Simulation summary

Compound & Space group & Theory & Shear sound speed (polycrystalline) [km/s] & Debye temperature from elastic wave velocities [K] \\
\hline
Zr₃Ti₃AgIn & R3 & SevenNet-l3i5 (machine-learned potential) & 1.912 & 237.1 \\
Ir4Sn7Pb & P-43m & DFT (PBEsol) & 1.805 & 217.1 \\
Y₂ScRh₃Ni₆ & C2/m & PET-OMat-S (machine-learned potential) & 2.561 & 349.7 \\
Sb₂SeSTe & Cc & DFT (PBEsol) & 1.369 & 147.1 \\
Ag₃AlGa₂O₆ & C2/m & MACE-MPA-0 (machine-learned potential) & 2.994 & 433.6 \\
HfSn₂GeO₈ & Imm2 & DFT (PBEsol) & 3.592 & 527.9 \\
Co5Al4Ge & P4/mmm & DFT (PBEsol) & 3.741 & 552.4 \\
Ba₅CaGa₂O₂ & I4/mmm & DFT (PBEsol) & 1.994 & 215.1 \\